| compound | space group | case | method | surface energy σ [J m⁻²] |
|---|---|---|---|---|
| ScFe4Si2 | Pnnm | (130) surface | r²SCAN | 2.15 |